Calculated properties

Within PBEsol, a (10-10)-oriented film of TiPdIn (approximately 8 Å thick, with Mg on the outermost In sites) is found to have a work function φ of 3.95 eV.
Within optPBE-vdW, the zeta-Ti4N3 (11-20) surface (7.4-Å-thick slab) is found to have a density of states within about 0.2 eV of the Fermi energy of 0.589 states/eV per atom.
Mg2Pb2SnS5 (R-3m) was studied in MACE-MPA-0 (machine-learned potential), where its VRH shear modulus G equals 26.69 GPa, its Young's modulus E in the Hill approximation equals 69.10 GPa, its C11 equals 81.93 GPa, its C12 equals 37.11 GPa, its C13 equals 42.86 GPa and its C33 equals 98.34 GPa.
Dy3PdIn5 (P-62m) was studied in PBEsol, where its density of states within about 0.4 eV of the Fermi energy equals 1.930 states/eV per atom, its spin polarisation near the Fermi level equals -78.43 % and its largest local spin magnetic moment μ_spin equals 4.601 μ_B.
CsCNSe (Pnma) was studied in r2SCAN, where its calculated band gap equals 4.31 eV.
The neutral fluorine interstitial (F_i) in In2AlN2As (Imm2) (30-atom supercell) was studied in HSE06, where its density of states within about 0.4 eV of the Fermi energy equals 0.078 states/eV per atom.
A silver substitutional on tantalum (Ag_Ta) in trirutile Ta2VO6 (sublattice concentration 1/8) was studied in r2SCAN (remark: not the ground state; doubtful: the run may have ended in a false, metastable or unconverged electronic or spin state), where its substitutional energy equals 5.90 eV.
Within PBEsol, Yb2MnSe4 (Fd-3m) is found to have a largest local spin magnetic moment μ_spin of 3.732 μ_B.
YGaN2 (P3m1) was studied in r2SCAN, where its calculated maximum bandgap in the neighbourhood of the Fermi energy equals 1.275 eV and its calculated energy gap between occupied and unoccupied states equals 1.275 eV.
A neutral germanium-on-platinum antisite (Ge_Pt) (site 3 of 3) in Ca2Pt4NiGe3 (P-4m2) (30-atom supercell) was studied in LDA, where its density of states within about 0.4 eV of the Fermi energy equals 0.589 states/eV per atom.
Cd2HgMgTe4 (P1) was studied in HSE06, where its calculated band gap equals 1.33 eV.
Within optB88-vdW, a neutral zirconium vacancy defect (Vac_Zr) in ZrFeZn4 (F-43m) (supercell size: 24 atoms, reference: pure elements) (remark: doubtful: it includes the strain energy of another functional's geometry) is found to have a formation energy E_f of 2.34 eV.
Sr6NiPt (P312) was studied in HSE06, where its polycrystalline transverse sound velocity equals 1.744 km s⁻¹ and its Debye temperature from elastic constants equals 165.4 K.
Within r2SCAN+rVV10, a neutral vanadium vacancy defect (Va_V) (next to 1 S and 5 Se) in Mo2V2S5Se3 (Pm) (supercell size: 24 atoms, reference: pure elements) (remark: doubtful: it includes the strain energy of another functional's geometry) is found to have a formation energy E_f of 4.45 eV.
Within SOGGA, the B1 cadmium(II) oxide (001) surface (16.5-Å-thick slab) is found to have an absorptance of the freestanding film at 589 nm of 6.278 % and an absorptance of the freestanding film at 193 nm of 21.39 %.
Within LDA, FePd2Pt2 (Cm) is found to have a calculated band gap of 0.00 eV.
Within HSE06, the Ba5P4 (001) surface (Cmce) (8.3-Å-thick slab) is found to have an electron affinity χ of 1.11 eV.
Within r2SCAN, a zinc substitutional on silver (Zn_Ag) in Ba3Pd7Ag2 (C2/m) (sublattice concentration 1/6) is found to have a substitutional energy of -0.60 eV.
Within mBEEF, Sr4YSe5 (I4/m) is found to have a density of states within about 0.4 eV of the Fermi energy of 0.278 states/eV per atom.
Within HSE06, a neutral Te vacancy (site 1 of 2) in Rh2Te (P31m) (27-atom cell) is found to have a density of states within about 0.4 eV of the Fermi energy of 0.582 states/eV per atom.
CrPdP (P-62m) was studied in r2SCAN, where its volume per atom equals 14.2 Å^3/atom.
Within HSE06, the Hf2TlC MAX phase (10-10) surface (8.6-Å-thick slab) is found to have a work function φ of 3.62 eV.
Within HSEsol, the ordered Hf0.8Zr0.2C (110) surface (I4/m) (20.7-Å-thick slab) is found to have a density of states within about 0.2 eV of the Fermi energy of 0.089 states/eV per atom.
A neutral aluminum vacancy defect (Vac_Al) (next to 6 Al, 2 Pt, 2 Rh and 4 Ru) in RuRhPtAl3 (Amm2) (supercell size: 24 atoms, reference: pure elements) was studied in PET-MAD-S 1.6 (machine-learned potential), where its formation energy E_f equals 3.27 eV.